Calculated properties

PBEsol predicts that the (597) surface of cobalt disilicide (CaF2 type, unreconstructed, vicinal of (111), intact Si-Co-Si terrace layer, lowest-energy edge (PBEsol, midpoint μ), min. CN = 5 at Si, ΔN_Si = +1 per period vs. bulk + terraces) (remark: not checked against measurements) has a surface energy γ (chemical potentials midway between the pure elements' limits) of 1.95 J/m².